r²SCAN predicts that N at the Σ11 (113)[1-10] symmetric tilt grain boundary in fcc Ag (most stable site, one solute atom per 0.70 nm²) has a shortest N-Ag distance from the solute of 2.29 Å, a Bader charge of the N solute of -1.03 e and a Voronoi volume of the N solute of 11.4 Å³.